Simulation summary

formula  symmetry  functional  electronic density of states near the Fermi level (within about 0.4 eV) [states/eV per atom]
Re$_3$Ti$_5$  Pmm2  r2SCAN+SOC  1.126